| Crystal | System | Functional | Remark | Initial-state O 1s binding-energy shift (relative to its element's mean in the defect-free film) [eV] | Initial-state O 1s binding-energy shift (relative to the same atom without the defect) [eV] |
|---|---|---|---|---|---|
| melt-quenched amorphous InGaZnO4 (quench rate 270 K/ps) | O atom (bonded to 1 In and 2 Ga; 2.64 Å from the defect) at an O vacancy holding one H (charge -1; as H on metal; the missing O was bonded to 2 In and 2 Ga; nearest metals Ga at 2.1 Å, In at 2.4 Å, Ga at 2.4 Å, In at 2.8 Å and In at 3.2 Å) | r2SCAN | not checked against measurements; a learned potential made the glass; it may ionize in a larger cell; metals trap two of the electrons, and in HSE06 such forms are almost never as stable as charge +1; includes a lasting rearrangement of the glass; without the cell's charged background, about 0.2 eV higher per unit of positive charge; with the core hole its sign may differ | -0.04 | 0.04 |